Q: What does r2SCAN ΔSCF on r2SCAN+rVV10 geometries give for a C atom (bonded to O and Mo; one of 3 alike) of intact adsorbed Mo(CO)6 on bare Pt(111) surface (coverage 0.94 per nm²) (remark: its lab check passed, but had no case like this; at best metastable, as a reacted form is lower)?
A: The core-level C 1s binding energy (from the Fermi level, calibrated to one measured line) is 285.78 eV.

Q: What does r2SCAN ΔSCF on r2SCAN+rVV10 geometries give for a C atom (bonded to 2 H, C and Zn; one of 2 alike) of intact adsorbed ZnEt2 on bare Cu(111) surface (coverage 0.67 per nm²) (remark: its lab check passed, but had no case like this; at best metastable, as a reacted form is lower)?
A: The core-level C 1s binding energy (from the Fermi level, calibrated to one measured line) is 282.95 eV.

Q: What does PBEsol ΔSCF on r2SCAN+rVV10 geometries give for a C atom (in C6H18N3V; bonded to 3 H and N; one of 6 alike) of the adsorbed product of the step O-H* + V(NMe2)4 → O-V(NMe2)3* + HNMe2 on (101) surface of α-cristobalite SiO2 with a single-silanol density of 4.9 nm⁻² (coverage 0.61 per nm²) (remark: its lab check passed, but had no case like this; the product may have lower forms)?
A: The core-level C 1s binding energy (from the vacuum level of the adsorbate-free surface, calibrated to one measured line) is 290.90 eV.

Q: What does PBEsol ΔSCF on r2SCAN+rVV10 geometries give for a C atom (bonded to H, O and 2 C) of intact adsorbed AlMe2(OiPr) on monoclinic ZrO2(-111) hydroxylated to 4.5 bridged OH groups/nm² (coverage 0.75 per nm²) (remark: its lab check passed, but had no case like this; a bond of the surface opens)?
A: The core-level C 1s binding energy (from the vacuum level of the adsorbate-free surface, calibrated to one measured line) is 290.98 eV.

Task: estimate the PBEsol ΔSCF on r2SCAN+rVV10 geometries result for a C atom (bonded to 3 H and C; one of 9 alike) of intact adsorbed Ta(NtBu)(NEt2)3 on β-Si3N4 (0001) surface without adsorbates (coverage 0.67 per nm²) (remark: its lab check passed, but had no case like this; the surface is metastable, as it has a lower form).
Answer: core-level C 1s binding energy (from the vacuum level of the adsorbate-free surface, calibrated to one measured line) 290.63 eV

Q: What does HSE06 ΔSCF on r2SCAN+rVV10 geometries give for a C atom (bonded to 3 H and C; one of 6 alike) of intact adsorbed W(NtBu)2(NMe2)2 on amorphous Al2O3 bearing 7.2 OH groups per square nanometer (coverage 0.45 per nm²) (remark: its lab check passed, but had no case like this; one small patch, and a learned potential made the glass; the surface is metastable, as it has a lower form; at best metastable, as a reacted form is lower)?
A: The core-level C 1s binding energy (from the vacuum level of the adsorbate-free surface, calibrated to one measured line) is 289.95 eV.

Q: What does PBEsol ΔSCF on r2SCAN+rVV10 geometries give for a C atom (in C4H10Ga; bonded to 3 H and C; 2.2 Å above the adsorbate-free surface's top heavy atom) of the adsorbed product of the step GaEt3 → GaEt2* + Et* on bare monoclinic HfO2(-111) (coverage 0.76 per nm²) (remark: its lab check passed, but had no case like this; the product may have lower forms)?
A: The core-level C 1s binding energy (from the vacuum level of the adsorbate-free surface, calibrated to one measured line) is 289.67 eV.

Task: estimate the r2SCAN ΔSCF on r2SCAN+rVV10 geometries result for a C atom (in C12H30N3Ti; bonded to 2 H, N and C; one of 6 alike) of the adsorbed product of the step O-H* + Ti(NEt2)4 → O-Ti(NEt2)3* + HNEt2 on hydroxylated anatase TiO2(001) surface (4.7 terminal OH/nm²) (coverage 0.78 per nm²) (remark: its lab check passed, but had no case like this; the real surface's full reconstruction is left out; the product may have lower forms).
Answer: core-level C 1s binding energy (from the vacuum level of the adsorbate-free surface, calibrated to one measured line) 290.65 eV

Task: estimate the RPBE ΔSCF on r2SCAN+rVV10 geometries result for a C atom (bonded to 3 H and Al) of intact adsorbed AlMeCl2 on Ir(111)-(2×2) with 0.25 ML of O in fcc sites (coverage 0.98 per nm²) (remark: its lab check passed, but had no case like this; at best metastable, as a reacted form is lower).
Answer: core-level C 1s binding energy (from the Fermi level, calibrated to one measured line) 282.94 eV

Q: What does r2SCAN ΔSCF on r2SCAN+rVV10 geometries give for a C atom (bonded to 3 H and N; C-N 1.46 Å) of intact adsorbed SiH2(NMe2)2 on Ru(0001), with a quarter layer of O in hcp hollows (2×2) (coverage 0.99 per nm²) (remark: its lab check passed, but had no case like this; at best metastable, as a reacted form is lower; a bond of the surface opens)?
A: The core-level C 1s binding energy (from the Fermi level, calibrated to one measured line) is 285.11 eV.